First-principles data

amorphous In-Ga-Zn oxide (In:Ga:Zn = 3:1:2), In atom (bonded to 5 O; to 6 O without the defect; 2.31 Å from the defect) at an O vacancy holding one H (charge +1; as H on metal; the missing O was bonded to 3 In and 1 Ga; nearest metals In at 2.0 Å, In at 2.2 Å, In at 2.3 Å, Ga at 2.8 Å and Zn at 3.2 Å) by r²SCAN (remark: not checked against measurements; a learned potential made the glass; without the cell's charged background, about 0.2 eV higher per unit of positive charge; with the core hole its sign may differ) => In 1s BE shift (initial state only) vs. mean In BE of the defect-free film 0.11 eV, defect-induced initial-state shift in the In 1s binding energy of the same atom 0.26 eV
amorphous multicomponent oxide with In, Ga and Zn cations in a mole ratio of 4:1:1, In atom (bonded to 6 O; 3.36 Å from the defect) at interstitial H (charge -1; as a hydroxyl; nearest metals Zn at 2.3 Å, Ga at 2.5 Å, In at 2.5 Å, Zn at 2.7 Å and Ga at 2.8 Å) by r²SCAN (remark: not checked against measurements; a learned potential made the glass; it may ionize in a larger cell; metals trap two of the electrons, and in HSE06 such forms are almost never as stable as charge +1; without the cell's charged background, about 0.2 eV higher per unit of positive charge; with the core hole its sign may differ) => In 1s BE shift (initial state only) vs. mean In BE of the defect-free film 0.02 eV, defect-induced initial-state shift in the In 1s binding energy of the same atom 0.15 eV